| compound | system | method | remark | specific surface energy (mean of both faces, relative to the crystal and free H2O at 0 K) [J/m2] | ΔE_ads per H2O vs. the bare slab (exothermic if negative) [eV] |
|---|---|---|---|---|---|
| free-standing (111) slab of monoclinic (P21/c) HfO2 with 3 cation layers | 4 H2O(ads) per side per cell, cell area 49 Å² | one-shot HSE06 on r2SCAN+rVV10 orbitals and geometries | the same calculation in r2SCAN+rVV10 missed its lab check | -0.07 | -1.065 |